Simulation summary

[r2SCAN+rVV10] amorphous SiO₂ with a surface OH density of 4.1 nm⁻², band of the rock of CH3 bonded to N (the lower in wavenumber of 2 such; 4 modes per cell) at the reacting site after the step O-H* + Hf(NEtMe)4 → O-Hf(NEtMe)3* + HNEtMe, 1.5 nm² cell (remark: such values missed their lab check in r2SCAN+rVV10; one small patch, and a learned potential made the glass; the product may have lower forms): intensity-weighted mean harmonic frequency = 1124 cm-1, ν̃_harm with H replaced by ²H = 971 cm-1
[CCSD(T)//ωB97X-D3(BJ)] gaseous OsOCl, name: chlorooxoosmium (remark: not checked against measurements): vertical ionisation energy (VIE) = 9.38 eV, vertical electron affinity = 2.05 eV, electron affinity (adiabatic) = 2.42 eV, vertical photodetachment energy of the anion = 2.97 eV
[r2SCAN] polar o-HfO₂ co-doped on the cation sublattice with Sc (3.12%) and Nb (3.12%), stress-free, one quasi-random Hf30ScNbO64 cell, uniform polarization reversal with the polar and spacer layers swapping roles (remark: not checked against measurements): energy difference between the reversed and initial states at fixed dopant positions = -0.1 meV per formula unit, spontaneous polarization Ps (half the switched charge along c) = 52.2 μC/cm²
[r2SCAN on r2SCAN+rVV10 geometries] bare NiAl(110), surface Ni atom (bonded to 6 Al and 4 Ni, and to Sn of the adsorbate; 0.2 Å below the adsorbate-free surface's top heavy atom) beside intact adsorbed SnCl4, coverage 1.08 per nm² (remark: partly dissociated, with a bond stretched by over 18%; at best metastable, as a reacted form is lower): ground-state QTAIM charge of Ni = -2.00 e, Bader charge on Ni in the core-hole state, including the charge of the hole = -1.24 e